bare ruthenium(0001), reaction Ru(EtCp)2 → C14H17Ru* + H* (by C-H scission; Ru(EtCp)2 = bis(ethylcyclopentadienyl)ruthenium) at a full inhibitor layer of diethyl disulfide (bound by Et2S2 → 2 C2H5S*; 2.5 per nm²), slab cell with a surface area of 1.57 nm²
functional: optB88-vdW//r2SCAN+rVV10
remark: not checked against measurements; the inhibitors move aside, over an unknown barrier
reaction energy (from the separated reactants to the adsorbed products): -0.12 eV

amorphous SiO2 with 4.1 OH/nm², reaction O-H* + RuCp2 → O-Ru(C5H5)* + CpH (RuCp2 = bis(cyclopentadienyl)ruthenium), slab cell with a surface area of 1.45 nm²
functional: HSE06-D3(BJ)//r2SCAN+rVV10
remark: not checked against measurements; includes a surface proton's move; one patch of a glass that a learned potential made; the reference surface relaxed to a lower form; the slab has a lower form
reaction energy (from the separated reactants to the adsorbed products): 0.69 eV
reaction energy (from the separated reactants to the separated products): 1.61 eV
desorption energy of the gaseous product: 0.91 eV

dissociation of adsorbed CH3C(CH2)N into adsorbed CH3C(CH)N and H on Mo(321)
functional: r2SCAN+rVV10//rev-vdW-DF2
remark: not checked against measurements
reaction energy (each species adsorbed separately): -0.62 eV

bare W(110), reaction MoCl5 → MoCl4* + Cl* at a full inhibitor layer of dichlorodimethylsilane (bound by SiMe2Cl2 → SiC2H6* + 2 Cl*; 2.0 per nm²), 1.48 nm² cell
functional: rev-vdW-DF2//r2SCAN+rVV10
remark: not checked against measurements; the inhibitors move aside, over an unknown barrier
reaction energy (from the separated reactants to the adsorbed products): -3.78 eV

conversion of adsorbed CHCHCHC(CH)CHC and adsorbed oxygen into adsorbed CCHCHC(CH)CHC and adsorbed OH on Rh(111)
functional: r2SCAN+rVV10//rev-vdW-DF2
remark: not checked against measurements; the slab's lower magnetic state isn't used
reaction energy (each species adsorbed separately): 0.08 eV

bare NiAl(110), reaction Hf(NMe2)4 → C8H23HfN4* + H* (by C-H scission; Hf(NMe2)4 = tetrakis(dimethylamido)hafnium) at a full inhibitor layer of aniline (bound by aniline → C6H6N* + ½ H2; 4.3 per nm²), less one molecule per cell,, 0.92 nm² cell
functional: rev-vdW-DF2//r2SCAN+rVV10
remark: not checked against measurements; a product has no bond to the surface, and might desorb
reaction energy (from the separated reactants to the adsorbed products): 0.08 eV

the reaction SiF* + H* → HF* + Si* on Ni/Si-terminated NiSi(010) (axes b < a < c)
functional: rev-vdW-DF2
remark: not checked against measurements
reaction energy (each species adsorbed separately): 1.84 eV

surface reaction CH3C(O)NC_ads → CH3CO_ads + CN_ads over Ir(111)
functional: rev-vdW-DF2
remark: not checked against measurements
reaction energy (each species adsorbed separately): 0.36 eV

amorphous HfO2 with 6.7 OH/nm², reaction O-H* + Hf(OtBu)4 → O-Hf(OtBu)3* + tBuOH (Hf(OtBu)4 = tetrakis(tert-butoxo)hafnium) at a full inhibitor layer of butanethiol (bound by BuSH + OH* → C4H9S* + H2O; 3.3 per nm²), slab cell with a surface area of 1.19 nm²
functional: ωB97M-V//r2SCAN+rVV10
remark: not checked against measurements; a surface atom is drawn up, over an unknown barrier; one patch of a glass that a learned potential made
reaction energy (from the separated reactants to the adsorbed products): -0.24 eV
reaction energy (from the separated reactants to the separated products): 0.33 eV